When Ag2HgP8 (P21/c) (temperature: 300, bands: hse06, carriers: holes, doping: 19) is calculated with AMSET without the carriers' screening of phonons (r2SCAN's bands fitted to HSE06's, with spin-orbit coupling), the Seebeck coefficient calculated with AMSET at 300 K and a hole concentration of 10¹⁹ cm⁻³ is 269 μV/K, the p-type PF_max (AMSET, 300 K) is 6.1 μW/(cm K²), the doping-optimised p-type AMSET power factor along the most favourable axis at 300 K is 8.0 μW/(cm K²), the ratio of the maximum p-type power factor along the best axis to the worst-axis power factor at the same carrier concentration (AMSET, 300 K) is 1.6 and the ZT_max (p-type, T = 300 K, κph assumed) is 0.16.